formula; system; theory; remark; result
dehydrated amorphous SiO2 with strained, exposed Si sites and 1.4 free OH/nm²; "surface Si atom (bonded to 3 O, and to O of the adsorbate; 1.5 Å below the adsorbate-free surface's top heavy atom) beside reacted BuPO3H2 (split into C4H10O3P (on Si) and H (on O)), coverage 0.69 per nm²"; PBEsol ΔSCF on r2SCAN+rVV10 geometries; "its lab check passed, but had no case like this; one small patch, and a learned potential made the glass; the surface is metastable, as it has a lower form; other products may be lower"; "core-level Si 2p3/2 binding energy (from the vacuum level of the adsorbate-free surface, calibrated to one measured line) 108.90 eV; core-level Si 2p3/2 binding-energy shift (relative to the substrate's own line) 0.33 eV"
Si(100)-(2×1) with two H atoms per dimer, one at each end; "surface Si atom (bonded to 3 Si, and to Mg of the adsorbate; 0.1 Å above the adsorbate-free surface's top heavy atom) beside the adsorbed product of the step Si-H* + MgCp2 → Si-Mg(C5H5)* + CpH, coverage 0.85 per nm²"; r2SCAN ΔSCF on r2SCAN+rVV10 geometries; "its lab check passed, but had no case like this; the product may have lower forms"; "core-level Si 2p3/2 binding energy (from the vacuum level of the adsorbate-free surface, calibrated to one measured line) 103.57 eV; core-level Si 2p3/2 binding-energy shift (relative to the substrate's own line) -0.28 eV; initial-state part of the Si 2p3/2 shift (relative to the substrate's own line) -0.31 eV; final-state (screening) part of the Si 2p3/2 shift (relative to the substrate's own line) 0.03 eV"